## Y2RhTe (R3m)
r²SCAN+rVV10 results
ħω_p (intraband, unscreened): 3.24 eV
smallest principal Drude plasma energy ħω_p: 3.04 eV
lowest-energy plasmon: 13.86 eV
threshold photon energy ħω_ib for interband absorption: 0.64 eV
solar absorptance at zero transmittance: 58 %
visible light transmission (VLT) through a 10 nm film: 35 %

## TbRhSi3 (I4mm)
r²SCAN results
ħω_p (intraband, unscreened): 4.44 eV
smallest principal Drude plasma energy ħω_p: 4.03 eV
lowest-energy plasmon: 17.71 eV
−ε′/ε″ (633 nm): 0.02
solar absorptance at zero transmittance: 42 %
visible light transmission (VLT) through a 10 nm film: 21 %

## CeRuAsO (P4/nmm)
r²SCAN results
ħω_p (intraband, unscreened): 1.83 eV
smallest principal Drude plasma energy ħω_p: 0.56 eV
solar absorptance at zero transmittance: 59 %
visible light transmission (VLT) through a 10 nm film: 36 %
average interband ε₂ between 800 and 2500 nm: 15

## UAl (Pmma)
r²SCAN results
ħω_p (intraband, unscreened): 3.41 eV
smallest principal Drude plasma energy ħω_p: 3.02 eV
lowest-energy plasmon: 15.20 eV
−ε′/ε″ (633 nm): 0.01
solar absorptance at zero transmittance: 34 %
visible light transmission (VLT) through a 10 nm film: 11 %

## Pd8PtAl2 (C2/m)
r²SCAN results
ħω_p (intraband, unscreened): 4.04 eV
smallest principal Drude plasma energy ħω_p: 3.46 eV
−ε′/ε″ (633 nm): 0.55
solar absorptance at zero transmittance: 32 %
visible light transmission (VLT) through a 10 nm film: 25 %
hyperbolic window width: 0.00 eV

## LaIr2In7 (I4/mmm)
r²SCAN results
ħω_p (intraband, unscreened): 4.66 eV
smallest principal Drude plasma energy ħω_p: 3.98 eV
lowest-energy plasmon: 12.30 eV
−ε′/ε″ (633 nm): 0.47
solar absorptance at zero transmittance: 38 %
visible light transmission (VLT) through a 10 nm film: 31 %

## Th2CH2 (P-3m1)
r²SCAN results
ħω_p (intraband, unscreened): 3.58 eV
smallest principal Drude plasma energy ħω_p: 3.43 eV
lowest-energy plasmon: 14.19 eV
−ε′/ε″ (633 nm): 0.13
solar absorptance at zero transmittance: 54 %
visible light transmission (VLT) through a 10 nm film: 48 %

## Sc3Ru3SiAs2 (P-62m)
r²SCAN results
ħω_p (intraband, unscreened): 3.73 eV
smallest principal Drude plasma energy ħω_p: 1.07 eV
lowest-energy plasmon: 19.56 eV
solar absorptance at zero transmittance: 48 %
visible light transmission (VLT) through a 10 nm film: 23 %
hyperbolic window width: 1.01 eV

## CaLaSi4 (I-4m2)
r²SCAN results
ħω_p (intraband, unscreened): 4.15 eV
smallest principal Drude plasma energy ħω_p: 2.56 eV
lowest-energy plasmon: 14.80 eV
−ε′/ε″ (633 nm): 0.05
solar absorptance at zero transmittance: 43 %
visible light transmission (VLT) through a 10 nm film: 27 %

## MgHfSn2 (R-3m)
r²SCAN results
ħω_p (intraband, unscreened): 5.90 eV
smallest principal Drude plasma energy ħω_p: 2.46 eV
lowest-energy plasmon: 14.70 eV
solar absorptance at zero transmittance: 38 %
visible light transmission (VLT) through a 10 nm film: 12 %
hyperbolic window width: 0.46 eV

## CaNi4Ir (Cmmm)
r²SCAN results
ħω_p (intraband, unscreened): 3.91 eV
smallest principal Drude plasma energy ħω_p: 3.32 eV
lowest-energy plasmon: 8.89 eV
−ε′/ε″ (633 nm): 0.29
solar absorptance at zero transmittance: 34 %
visible light transmission (VLT) through a 10 nm film: 19 %

## Pt2AuAl (P4/mmm)
r²SCAN results
ħω_p (intraband, unscreened): 2.63 eV
smallest principal Drude plasma energy ħω_p: 2.51 eV
lowest-energy plasmon: 16.68 eV
−ε′/ε″ (633 nm): 0.24
solar absorptance at zero transmittance: 39 %
visible light transmission (VLT) through a 10 nm film: 16 %

## Sr3Ca2Rh2 (C2/m)
r²SCAN results
ħω_p (intraband, unscreened): 2.89 eV
smallest principal Drude plasma energy ħω_p: 2.32 eV
lowest-energy plasmon: 6.01 eV
−ε′/ε″ (633 nm): 0.33
solar absorptance at zero transmittance: 46 %
visible light transmission (VLT) through a 10 nm film: 39 %

## Sr3Au4Bi2 (C2/m)
r²SCAN+rVV10 results
ħω_p (intraband, unscreened): 3.09 eV
smallest principal Drude plasma energy ħω_p: 0.62 eV
lowest-energy plasmon: 10.78 eV
solar absorptance at zero transmittance: 51 %
visible light transmission (VLT) through a 10 nm film: 21 %
hyperbolic window width: 0.40 eV

## ScHf2Pt3 (Pmmn)
r²SCAN results
ħω_p (intraband, unscreened): 4.52 eV
smallest principal Drude plasma energy ħω_p: 3.60 eV
lowest-energy plasmon: 13.04 eV
−ε′/ε″ (633 nm): 0.27
solar absorptance at zero transmittance: 42 %
visible light transmission (VLT) through a 10 nm film: 42 %

## BaCaAgAu (Amm2)
r²SCAN results
ħω_p (intraband, unscreened): 3.83 eV
smallest principal Drude plasma energy ħω_p: 2.95 eV
lowest-energy plasmon: 7.77 eV
−ε′/ε″ (633 nm): 0.59
solar absorptance at zero transmittance: 42 %
visible light transmission (VLT) through a 10 nm film: 44 %

## La4Mg (I4/mmm)
r²SCAN results
ħω_p (intraband, unscreened): 3.06 eV
smallest principal Drude plasma energy ħω_p: 2.28 eV
lowest-energy plasmon: 9.84 eV
−ε′/ε″ (633 nm): 0.35
solar absorptance at zero transmittance: 35 %
visible light transmission (VLT) through a 10 nm film: 21 %

## SrMg2IrGa (P4/mmm)
r²SCAN results
ħω_p (intraband, unscreened): 3.22 eV
smallest principal Drude plasma energy ħω_p: 3.11 eV
lowest-energy plasmon: 11.84 eV
threshold photon energy ħω_ib for interband absorption: 0.41 eV
solar absorptance at zero transmittance: 61 %
visible light transmission (VLT) through a 10 nm film: 35 %

## Dy5NiPb3 (P63/mcm)
r²SCAN results
ħω_p (intraband, unscreened): 2.21 eV
smallest principal Drude plasma energy ħω_p: 1.70 eV
lowest-energy plasmon: 12.85 eV
solar absorptance at zero transmittance: 49 %
visible light transmission (VLT) through a 10 nm film: 29 %
hyperbolic window width: 0.00 eV

## HfFeAl (Imma)
r²SCAN results
ħω_p (intraband, unscreened): 3.93 eV
smallest principal Drude plasma energy ħω_p: 3.11 eV
lowest-energy plasmon: 18.23 eV
−ε′/ε″ (633 nm): 0.04
solar absorptance at zero transmittance: 42 %
visible light transmission (VLT) through a 10 nm film: 25 %

## LaNiCuSn2 (P4/nmm)
r²SCAN results
ħω_p (intraband, unscreened): 4.75 eV
smallest principal Drude plasma energy ħω_p: 3.96 eV
lowest-energy plasmon: 13.68 eV
solar absorptance at zero transmittance: 46 %
visible light transmission (VLT) through a 10 nm film: 33 %
hyperbolic window width: 0.00 eV

## Y12Rh6In (Im-3)
r²SCAN results
ħω_p (intraband, unscreened): 1.40 eV
lowest-energy plasmon: 11.82 eV
−ε′/ε″ (633 nm): 0.01
solar absorptance at zero transmittance: 45 %
visible light transmission (VLT) through a 10 nm film: 24 %
average interband ε₂ between 800 and 2500 nm: 34

## Hf2PdSi2 (Immm)
r²SCAN results
ħω_p (intraband, unscreened): 4.52 eV
smallest principal Drude plasma energy ħω_p: 3.79 eV
lowest-energy plasmon: 18.65 eV
solar absorptance at zero transmittance: 48 %
visible light transmission (VLT) through a 10 nm film: 31 %
hyperbolic window width: 0.00 eV

## Sc2MnSnC (P4/mmm)
r²SCAN results
ħω_p (intraband, unscreened): 1.82 eV
lowest-energy plasmon: 15.73 eV
solar absorptance at zero transmittance: 51 %
visible light transmission (VLT) through a 10 nm film: 31 %
average interband ε₂ between 800 and 2500 nm: 29

## Ca2Mg2Cu (Ibam)
r²SCAN results
ħω_p (intraband, unscreened): 4.07 eV
smallest principal Drude plasma energy ħω_p: 3.53 eV
lowest-energy plasmon: 9.78 eV
−ε′/ε″ (633 nm): 1.9
solar absorptance at zero transmittance: 22 %
visible light transmission (VLT) through a 10 nm film: 44 %

## Mg4In5Sn (P4/mmm)
r²SCAN results
ħω_p (intraband, unscreened): 7.78 eV
smallest principal Drude plasma energy ħω_p: 6.90 eV
lowest-energy plasmon: 11.66 eV
−ε′/ε″ (633 nm): 2.4
solar absorptance at zero transmittance: 13 %
visible light transmission (VLT) through a 10 nm film: 16 %

## Y2IrCu2 (C2/c)
r²SCAN results
ħω_p (intraband, unscreened): 2.79 eV
smallest principal Drude plasma energy ħω_p: 2.19 eV
lowest-energy plasmon: 13.34 eV
solar absorptance at zero transmittance: 43 %
visible light transmission (VLT) through a 10 nm film: 25 %
hyperbolic window width: 0.00 eV

## CrRuO4 (Cmmm)
r²SCAN+U results
ħω_p (intraband, unscreened): 2.61 eV
smallest principal Drude plasma energy ħω_p: 2.36 eV
lowest-energy plasmon: 11.39 eV
solar absorptance at zero transmittance: 69 %
visible light transmission (VLT) through a 10 nm film: 62 %
hyperbolic window width: 0.00 eV

## MgRh4ZnAl2 (P4/mmm)
r²SCAN results
ħω_p (intraband, unscreened): 5.98 eV
smallest principal Drude plasma energy ħω_p: 5.83 eV
lowest-energy plasmon: 19.25 eV
−ε′/ε″ (633 nm): 0.12
solar absorptance at zero transmittance: 40 %
visible light transmission (VLT) through a 10 nm film: 29 %

## TiWB4 (Immm)
r²SCAN results
ħω_p (intraband, unscreened): 6.96 eV
smallest principal Drude plasma energy ħω_p: 6.34 eV
−ε′/ε″ (633 nm): 0.72
solar absorptance at zero transmittance: 28 %
visible light transmission (VLT) through a 10 nm film: 23 %
hyperbolic window width: 0.00 eV

## La2PdAu (Amm2)
r²SCAN results
ħω_p (intraband, unscreened): 4.29 eV
smallest principal Drude plasma energy ħω_p: 3.98 eV
lowest-energy plasmon: 11.44 eV
−ε′/ε″ (633 nm): 0.23
solar absorptance at zero transmittance: 42 %
visible light transmission (VLT) through a 10 nm film: 37 %

## Zr6AlSn (P4/mmm)
r²SCAN results
ħω_p (intraband, unscreened): 3.08 eV
smallest principal Drude plasma energy ħω_p: 2.93 eV
lowest-energy plasmon: 15.99 eV
−ε′/ε″ (633 nm): 0.06
solar absorptance at zero transmittance: 38 %
visible light transmission (VLT) through a 10 nm film: 21 %